Calculated properties

Crystal & Space group & Case & Method & Remark & Result \\
\hline
Ba₂PdAu₃Ga₄ & P-4m2, No. 115 & V_{Ga}⁰ center (site 2 of 3), relative to the pure elements, supercell of 30 atoms & PBEsol & - & defect formation energy 1.1 eV \\
RhCo₄Ga₅ & P4/mmm, No. 123 & - & PBEsol & without LO-TO splitting & highest-frequency Γ mode without LO–TO splitting 263 1/cm \\